Simulation summary

* ZnAl2SiSb4 (I-42m): HSE06+D3 magnetization M 0.00 Bohr magnetons per atom
* LaPtAl2Si (I4mm): DFT (PBE) magnetization M 0.00 Bohr magnetons per atom
* As2Cu3Mn3Sb (P-62m): r2SCAN meta-GGA crystal density 7.14 g/cm^3, cohesive energy per atom 3.44 eV per atom, Fermi-level density of states 0.107 per eV per atom
* Ni3O6Os (R3), transition: Curie: r2SCAN linear response, Monte Carlo Curie temperature from linear response 517 K
* Ba2Cd2In6Rh9 (R-3m): r2SCAN meta-GGA magnetization M 0.00 Bohr magnetons per atom
* Cl6Li2S (P4_2/mnm): r2SCAN+rVV10 average volume per atom 20.5 Å3/atom
* CuP3Si4 (Pmm2): r2SCAN meta-GGA calculated bandgap energy 0.00 eV
* caesium tin bromide (R3c): HSE06 hybrid DFT calculated bandgap energy 1.96 eV
* CuMo2O7 (C2/c): r2SCAN meta-GGA crystal density 5.24 g/cm^3, energy relative to the most stable decomposition products 10 meV per atom, cohesive energy per atom 5.31 eV per atom
* Co2SnU2 (Pbam): r2SCAN meta-GGA maximum local magnetic moment 1.92 μB, J_s 0.41 T, Fermi-level spin polarization magnitude 44 %
* sodium hexachloroniobate(V) (C2): HSE06 hybrid DFT calculated minimum direct band gap 3.37 eV
* Gd2Pd (Pnma): r2SCAN meta-GGA average volume per atom 26.1 Å3/atom
* F2OTc (Cmc2_1): r2SCAN+rVV10 average volume per atom 12.1 Å3/atom
* CoF2 (C2/m): r2SCAN+U crystal density 4.89 g/cm^3 [experiment: CoF2 (rutile, P42/mnm): density = 4.592 g/cm³ (298 K, X-ray density)]
* Li4O6OsRh (C2): r2SCAN meta-GGA average volume per atom 9.0 Å3/atom
* BInS4Zn (I-4): r2SCANh average volume per atom 20.4 Å3/atom